Calculations on Ni2ZnGa4 [#166] with r²SCAN yield an unscreened free-carrier plasma energy ħω_p of 6.51 eV, a lowest bare plasma energy over all polarisations of 4.32 eV, an energy of the lowest plasmon mode of 14.50 eV, a plasmonic quality factor −ε1/ε2 at 633 nm of 0.43, an αs (opaque sample) of 30 % and a T_vis of a 10 nm film of 27 %. Calculations on Mg2Ir5BeB2 [#127] with r²SCAN yield an unscreened free-carrier plasma energy ħω_p of 5.31 eV, a plasmonic quality factor −ε1/ε2 at 633 nm of 0.11, an αs (opaque sample) of 40 %, a T_vis of a 10 nm film of 39 % and a mean imaginary part of the interband dielectric function from 800 to 2500 nm of 24.